## tetragonal AuAgSn₄ intermetallic in I-4m2, #119
DFT-PBEsol results
volume per atom: 23.5 Å³ per atom

## rhombohedral Mg₇S₅SeTe in R3m, #160
hybrid DFT (HSE06) results
calculated VBM–CBM gap: 2.22 eV